r²SCAN+rVV10 run on trigonal Bi3SeBr7 (P3m1) finished: formation energy = -0.76 eV per atom
r²SCAN+rVV10 run on monoclinic Al3BN4 (Cm) finished: formation energy = -1.36 eV per atom